Calculated properties

ωB97X-D3(BJ) gives the reactant complex of the gas-phase abstraction CuCl + GeH3 → Cu + GeH3Cl (doublet) an entropy difference ΔS vs. free reactants (298 K, 1 bar) of -127.7 J/(mol K), a d(Cu–Ge) of the additional bond between the reactants of 2.31 angstrom, a Cu–Ge Mayer BO (additional inter-reactant bond) of 0.72, a d(Cu–H) of the additional bond between the reactants of 1.64 angstrom, a Cu–H Mayer BO (additional inter-reactant bond) of 0.42 and a net Hirshfeld charge on the first reactant moiety of -0.07 e.
LDA on r2SCAN+rVV10 geometries predicts that a missing O atom at the (010) 180° domain wall of ferroelectric orthorhombic HfO₂ (space group Pca2₁) (with the tetragonal pattern kept and the polar layers in register, at +1% biaxial strain across the polar axis, charge +2, defect at (0.25, 0.75, 0.25) of the non-polar parent's cell, 3-fold O site, one defect per 53 Å² of wall) (remark: not checked against measurements; uncorrected for its images' field, which can attract the wall) has a magnitude of the defect energy difference between the two domains of 0.016 eV.
r2SCAN+rVV10 gives vacancy-compensated Ga-doped Pca2₁ Hf₀.₂₅Zr₀.₇₅O₂, Ga on 12.5% of cation sites and vacancies on 3.12% of O sites (stress-free, one quasi-random Zr21Hf7Ga4O62 cell) (remark: the polar phase is strongly distorted) an average Bader charge of Ga of 2.00 e, an average Bader charge of Zr of 2.68 e, an average Bader charge of Hf of 2.72 e and an average Bader charge of O of -1.35 e.
HSE06-D3//r2SCAN+rVV10 predicts that SiH3(NMe2) adsorbed on Ge(111), with one Cl on each top Ge atom (coverage 0.80 per nm², intact) (remark: not checked against measurements) has an adsorbate binding energy E_b (more negative = stronger binding) of -0.38 eV.
r2SCAN+rVV10 on rev-vdW-DF2 geometries predicts that an ordered monolayer of the thiol C6H5F9S (R-SH → RS* + H*, R = 1H,1H,2H,2H-perfluorohexyl, H* on a surface anion) on bare anatase TiO2(101) (2.07 molecules per nm², 2 per cell) (remark: not checked against measurements; protons moved, so the layer isn't quite the equation's product) has a reaction energy per molecule relative to the uncoated surface and gas-phase molecules (negative = favorable) of -1.42 eV.
r2SCAN+rVV10 gives the reaction Hf-N + H2 → Hf-H + H-N of one molecule with one Hf-N bond in amorphous-phase Hf₂Si₂O₅N₂ (at one 2.22 Å bond picked as typical, with the attacked Hf bonded to 3 O and 4 N, and the leaving N to 4 Hf at angles of 94°, 112° and 113° to the bond, in the product) (remark: a learned potential made the glass; other bonds change too; the attacked bond doesn't fully break) a Bader effective charge of the Hf being attacked of 2.54 e, a Bader charge of the leaving nitrogen of -1.64 e, a net Bader charge on the reacting molecule's attacking H of -0.54 e and a Bader charge on the transferred H atom of 0.47 e.
r2SCAN on HSE06 geometries gives the gallium-lithium pair (GaAl–LiAl) in AlN (charge 0, spin 1, about Cs symmetry, nucleus: N with 2 Al at 1.89 Å, 1 Ga at 1.93 Å and 1 Li at 2.27 Å, 3.46 Å from the atom with the most spin) a C_Q(¹⁴N) of 4.40 MHz and an atomic spin population (Voronoi partitioning) of 0.663 electrons.
rev-vdW-DF2 gives an ordered monolayer of the sulfonic acid C10H5F17O3S (R-SO3H → RSO3* + ½ H2, R = 1H,1H,2H,2H-perfluorodecyl) on bare (110)-oriented molybdenum surface (3.58 molecules per nm², 1 per cell) a gauche defect count of the molecular tails of 0 per cell, an average number of bonds to the surface of 3 per molecule and a mean O_ads–Mo_surf bond length of 2.27 angstrom.
G0W0@ωB97X-D3(BJ)//ωB97X-D3(BJ) predicts that gaseous MoSCl (name: chlorosulfidomolybdenum) (remark: not checked against measurements) has a binding energy of occupied level 13, counted from the highest, with levels of like energy grouped of 20.8 eV and a binding energy of occupied level 14, counted from the highest, with levels of like energy grouped of 24.5 eV.
r2SCAN gives Ge on Y's site next to a vacancy of O in cubic Y2O3 [Ia-3] (charge -1, on the Y site with 6 O at 2.25 to 2.33 Å) (remark: such values missed their lab check) an initial-state chemical shift of the oxygen 1s binding energy for one atom 3.7 Å from the centre of the defect, referenced to the perfect lattice of -0.05 eV, an initial-state chemical shift of the oxygen 1s binding energy for one atom 4.6 Å from the centre of the defect, referenced to the perfect lattice of -0.20 eV and an initial-state chemical shift of the oxygen 1s binding energy for one atom 5.7 Å from the centre of the defect, referenced to the perfect lattice of -0.45 eV.
G0W0@ωB97X-D3(BJ)//ωB97X-D3(BJ) predicts that gaseous IrCl(CO) (name: carbonylchloroiridium) (remark: not checked against measurements) has a binding energy of occupied level 13, counted from the highest, with levels of like energy grouped of 19.8 eV, a binding energy of occupied level 14, counted from the highest, with levels of like energy grouped of 23.8 eV and a binding energy of occupied level 15, counted from the highest, with levels of like energy grouped of 35.4 eV.
optB88-vdW on rev-vdW-DF2 geometries predicts that an ordered monolayer of the thiol C12H23F3S (R-SH → RS* + ½ H2, R = 12,12,12-trifluorododecyl) on unfunctionalized TiN(100) (4.48 molecules per nm², 2 per cell) (remark: not checked against measurements) has a reaction energy per molecule relative to the uncoated surface and gas-phase molecules (negative = favorable) of -2.66 eV.
HSE06 gives O_i point defect near the interface of a-ZrO₂ on a-Al₂O₃ (5.3 Å into the amorphous ZrO2 from interface 1, bonded to 1 O + 2 Zr at charge +2, bonded to 3 Zr at charge -2) (remark: one site in one model; the glass itself may hold the carrier; the defect moves or rebonds away from this site; this method missed its lab check) a +2/+1 CTL referenced to the VBM of amorphous ZrO₂ of 0.72 eV, a (+2/+1) charge transition level below the CBM of amorphous ZrO₂ of 4.35 eV, a +2/+1 CTL referenced to the VBM of amorphous Al₂O₃ of 0.74 eV and a (+2/+1) charge transition level below the CBM of amorphous Al₂O₃ of 4.70 eV.
r2SCAN predicts that an O atom (bonded to 3 In; 3.53 Å from the defect) at an O vacancy (charge 0; the missing O was bonded to 4 In; nearest metals In at 1.6 Å, In at 1.9 Å, In at 2.0 Å, In at 2.7 Å and In at 3.6 Å) in amorphous oxide with a metal composition of In:Ga:Zn = 4:1:1 (remark: such values missed their lab check; a learned potential made the glass) has a ¹⁷O quadrupolar coupling constant C_Q of 3.60 MHz and an asymmetry η_Q of the quadrupole coupling tensor of 0.61.
r2SCAN+rVV10//rev-vdW-DF2 predicts that the reaction cyclo[CH(SiI)CHCHCHCH]* → (Cp)* + SiI* on Co/Si-terminated CoSi₂(110) (remark: not checked against measurements) has a ΔE_rxn (species adsorbed separately) of -0.47 eV.
r2SCAN gives a Ga atom (bonded to 4 O; 2.77 Å from the defect) at an O vacancy holding two H (charge +2; as one H on metal and a hydroxyl; the missing O was bonded to 2 Ga and 1 Zn; nearest metals Ga at 1.8 Å, Zn at 1.9 Å, Ga at 2.8 Å, Ga at 3.2 Å and In at 3.5 Å) in amorphous In-Ga-Zn oxide (In:Ga:Zn = 10:1:1) (remark: not checked against measurements; a learned potential made the glass; without the cell's charged background, about 0.2 eV higher per unit of positive charge; with the core hole its sign may differ) a Ga 1s BE shift (initial state only) vs. mean Ga BE of the defect-free film of -0.15 eV and an initial-state Ga 1s core-level shift (CLS) from the same atom's binding energy in the pristine structure of 0.13 eV.
LAK on r2SCAN geometries gives an O atom (bonded to 2 Ga and 2 Zn; 2.60 Å from the defect) at an O vacancy (charge +2; the missing O was bonded to 2 Ga and 2 Zn; nearest metals Ga at 2.2 Å, Zn at 2.4 Å, Zn at 2.5 Å, Ga at 2.6 Å and Ga at 3.2 Å) in amorphous Ga-Zn-O with Ga:Zn = 1:1 (remark: such values missed their lab check; a learned potential made the glass) a ¹⁷O quadrupolar coupling constant C_Q of 2.68 MHz.
ωB97M-V//ωB97X-D3(BJ) predicts that the gas-phase CpH elimination CpRh(C2H4)2 + CH₃CH₂OH → Rh(CH₃CH₂O)(C₂H₄)₂ + HCp has an Eckart tunneling correction factor for the highest transition state at 100 °C of 1, an Eckart tunneling correction factor for the highest transition state at 200 °C of 1, an Eckart tunneling correction factor for the highest transition state at 300 °C of 1 and an Eckart tunneling correction factor for the highest transition state at 400 °C of 1.
r2SCAN gives the germanium-nitrogen pair (GeC–NC) in C [Fd3̄m] (charge 0, Cs symmetry, atom: the defect's N, with 2 C and 1 Ge as neighbours) a single-atom spring constant k_max along the stiffest direction with all other atoms clamped of 58.0 eV/Å², a second-largest eigenvalue of the single-atom Hessian (all other atoms frozen) of 49.6 eV/Å² and a minimum principal value of the onsite force-constant tensor Φ_ii (all other atoms clamped) of 24.6 eV/Å².
PBEsol on HSE06 geometries predicts that the aluminum-magnesium pair (AlGa–MgGa) in beta-Ga₂O₃ (charge 0, spin 1/2, on the Ga site with 6 O at a mean 2.00 Å and the Ga site with 6 O at a mean 2.00 Å, about C1 symmetry, nucleus: Mg with 6 O at 1.97 to 2.17 Å, part of the defect, 2.17 Å from the atom with the most spin) has a ²⁵Mg quadrupolar coupling constant C_Q of 5.96 MHz and an atomic spin population (Voronoi partitioning) of -0.004 electrons.
HSE06 on r2SCAN geometries gives Cl-doped wurtzite CdS (P6₃mc) with 6.25% of the S sites replaced by Cl (1.2×10²¹ cm⁻³) (periodic array of neutral dopants, at the undoped r2SCAN+rVV10 lattice, no spin-orbit coupling) (remark: not checked against measurements) a VBM shift upon doping, with host-core alignment of -0.054 eV, a Bloch spectral weight of the VB edge of 86 %, a projection of the VBM state onto Cl of 0.3 %, a ΔE_C on doping (host-core aligned) of -0.257 eV, a retained spectral weight at the conduction band minimum (CBM) of 98 % and a proportion of the CBM wavefunction residing on Cl of 2.4 %.
RPBE predicts that off-center B on Mo's site in MoSi2 [I4/mmm] (remark: not checked against measurements; only metastable, as the same atoms are lower as a pair) has a relative formation energy of B (most stable site = 0) under extreme Si-rich conditions, at which a native defect forms at no energy cost of 0.57 eV.
r2SCAN+rVV10 predicts that an orthorhombic (Pca2_1) Hf₀.₅Zr₀.₅O₂(001) ferroelectric capacitor with Ti-terminated TiN(111) electrodes at zero bias (8 cation planes thick, ordered alloy, rock-salt TiN strained to fit the film, single domain, polarization counted from cubic fluorite, with Ga in place of all the outermost cations and 1/2 O removed for each outermost cation at its top interface) (remark: not checked against measurements; an interface reacted; such voltages were far off in lab checks, mostly with the wrong sign) has a built-in voltage V_bi (top minus bottom electron barrier, D = 0) of 1.37 V.
RPBE//r2SCAN+rVV10 predicts that the reaction Si* + NbF5(g) → [1 Nb in Si's place, with 1 F adsorbed]* + SiF4(g) at a top Si atom (originally bonded to 4 O) on amorphous SiO₂ presenting 1.4 free OH per nm² (1.45 nm² cell) (remark: not checked against measurements; a state may be metastable; another Si also takes a fifth neighbour, which the equation doesn't show; one patch of a glass that a learned potential made; the site is in a strained three-membered ring; the surface is metastable, as it has a lower form) has a conversion-step reaction energy (negative = exothermic) of -0.56 eV.